First-principles data

| Crystal | Symmetry | System | measured | Functional | Result |
|---|---|---|---|---|---|
| Al17Sc3N17 | P3m1 | - | - | r²SCAN | magnetic moment 0.00 μB/atom |
| NOPF6 | Pc | - | - | the Bethe-Salpeter equation for an X-ray absorption spectrum (on r2SCAN's bands) | Bethe–Salpeter O 1s photoabsorption cross section at the lowest-energy peak 10.19 Mb |
| AlIn4 | I4/m | - | - | r2SCAN+rVV10, from the Fermi surface | average plasma frequency 9.97 eV |
| monoclinic NbAlO4 | - | - | - | r²SCAN | E_f -3.10 eV/atom |
| As2S3 | R-3m | - | As2S3 (α, orpiment, P21/c): formation enthalpy -85.8 kJ/mol (298.15 K) | r2SCAN+rVV10 | E_f -0.07 eV/atom |
| AuNaS | C2/m | - | - | r²SCAN | calculated band-gap energy 2.01 eV |
| In3Li2Ge3 | P-3m1 | (0001)-oriented surface | - | GGA-PBEsol | E_surf 0.53 J/m² |
| Ho3AsSeS | Imm2 | - | - | r2SCAN+rVV10 | B_0 95 GPa |
| Tm2NiSn6 | Cmmm | - | - | r2SCAN, from the Fermi surface | average plasma frequency 4.60 eV |
| Co3Mn7O11 | P21 | - | - | r2SCAN+U | shear elastic modulus 32 GPa; Young's modulus 89 GPa |
| TaCu5O6 | P-1 | - | - | Meep, on r2SCAN+U with the gap of HSE06 | extinction ratio of the wire-grid polariser at a wavelength of 193 nm 27.0 dB; optical transmission through the wire-grid polarizer (WGP) at 193 nm 28 % |
| Cs2ZnSn | Cmcm | (110) surface | - | r²SCAN | E_surf 0.24 J/m² |